Simulation summary

Q: What does DFT-r2SCAN give for Ti substituting for Ni at the Σ5 (310)[001] symmetric tilt grain boundary in CsCl-type NiAl (1.29 solute atoms per nm²) (remark: the functionals differ on the solute's moment)?
A: The Ti impurity moment is 0.55 Bohr magnetons.

Q: What does DFT (LDA) give for L12 Al₃Sc Σ5 (310)[001] STGB containing Ti substituted for Al (areal solute density 1.89 atoms/nm²) (remark: the functionals differ on the solute's moment)?
A: The Ti impurity moment is 0.00 Bohr magnetons.